formula; symmetry; case; measured; method; result
Zn4SiO6; P3; temperature: 300, bands: hse06, carriers: electrons, doping: 19; -; AMSET (r²SCAN's bands fitted to HSE06's, without spin-orbit coupling); "AMSET electron drift mobility at T = 300 K 60 cm² V⁻¹ s⁻¹; AMSET electron mobility along the second-best axis at 300 K 60 cm² V⁻¹ s⁻¹; fraction of electron scattering due to polar phonons in the pure crystal at 300 K 87 %; polar optical phonon scattering rate of electrons in the pure crystal at 300 K 71.6 per ps; μe (n = 10¹⁹ cm⁻³, 300 K, AMSET) 73 cm² V⁻¹ s⁻¹; AMSET n-type conductivity at 300 K for n = 10¹⁹ cm⁻³ 117 S/cm"
GaInO₃; #161; temperature: 300, carriers: electrons, doping: 19; GaInO3 (C2/m): electron mobility = 10 cm²/(V s) (film, 4e+20 carriers per cm³, Hall mobility); AMSET in r²SCAN with spin-orbit coupling; "AMSET electron drift mobility at T = 300 K 317 cm² V⁻¹ s⁻¹; AMSET-predicted Seebeck coefficient α at 300 K for 10¹⁹ cm⁻³ electron doping -97 μV/K; n-type PF_max at 300 K calculated with AMSET 3.5 μW/(cm K²)"